UNi<sub>4</sub>In [F-43m] was studied in DFT-r2SCAN, where its interband ε2 (0.5 eV) equals 76, its interband ε2 (0.75 eV) equals 46, its interband ε2 (1 eV) equals 36, its interband ε2 (1.25 eV) equals 32, its interband ε2 (1.5 eV) equals 28 and its interband ε2 (2 eV) equals 20.

Within DFT-r2SCAN, RhPdAl [I4mm] is found to have an interband ε2 (0.5 eV) of 32, an interband ε2 (0.75 eV) of 30, an interband ε2 (1 eV) of 29, an interband ε2 (1.25 eV) of 28, an interband ε2 (1.5 eV) of 23 and an interband ε2 (2 eV) of 18.